Calculated properties

HISS gives Sc2PdAu (P4/mmm) a computed E_gap of 0.00 eV. DFT (PBEsol) gives Al_Zn in beryllium zinc telluride Be2ZnTe3 (Cc) (1 in 6) a substitution energy E_sub of 1.42 eV. r2SCAN meta-GGA predicts that Sc_W (site 3 of 3) in W3MoS2Te6 (Pmm2) (1 in 6) (remark: doubtful: it includes the strain energy of another functional's geometry) has a substitution energy E_sub of -1.04 eV. r²SCAN+D3(BJ)-ATM predicts that Cd_Li in lithium strontium tantalum oxide LiSr3TaO6 (R-3c) (1 in 4) has a computed largest energy gap near the Fermi level of 3.309 eV and a computed ε(lowest unoccupied) − ε(highest occupied) of 0.323 eV.